Computed values

Pnma CaTiO3(010) on P63mc ZnO(11-20) | r2SCAN+rVV10 with HSE06 band edges | valence offset (film less substrate) -0.39 eV | conduction offset (film less substrate) 1.02 eV
B (10-11) [R-3m] on a MgBe2N2 (0001) [P-3m1] substrate | r2SCAN+rVV10 with HSE06 band edges | valence offset (film less substrate) 2.63 eV | conduction offset (film less substrate) -0.75 eV
LiO (11-20) [P63/mmc] on a ZnTe (110) [F-43m] substrate | r2SCAN+rVV10 with HSE06 band edges | valence offset (film less substrate) -2.39 eV | conduction offset (film less substrate) -0.07 eV
I4122 CdAs2(100) on P-1 In4Sn3O12(001) | r2SCAN+rVV10 with HSE06 band edges | valence offset (film less substrate) 2.74 eV | conduction offset (film less substrate) 0.87 eV